We ran DFT (r2SCAN) on K3MoS4 [I-43m] and found that its density of states N(E) averaged over approximately E_F ± 0.2 eV is 0.463 states/eV per atom, its spin polarization near the Fermi level is 99.90 % and its maximum spin magnetic moment on a single atom is 0.782 μ_B.
When VMnGaC [P63mc] is calculated with r2SCAN+rVV10, the density of states N(E) averaged over approximately E_F ± 0.2 eV is 0.301 states/eV per atom, the spin polarization near the Fermi level is -61.59 % and the maximum spin magnetic moment on a single atom is 2.872 μ_B.